DFT results

Task: estimate the r2SCAN result for cubic niobium nitride (NbN) [Fm-3m] (in shear on (001) along [100], other stresses relaxed) (remark: in r2SCAN the structure is unstable, or nearly so, even before it's strained).
Answer: d(Nb–N) of the most stretched bond at shear strain γ = 0% 2.206 angstrom, d(Nb–N) of the most stretched bond at shear strain γ = 1.4% 2.206 angstrom, d(Nb–N) of the most stretched bond at shear strain γ = 3.5% 2.207 angstrom, d(Nb–N) of the most stretched bond at shear strain γ = 7% 2.212 angstrom, d(Nb–N) of the most stretched bond at shear strain γ = 8.8% 2.216 angstrom and d(Nb–N) of the most stretched bond at shear strain γ = 10.5% 2.220 angstrom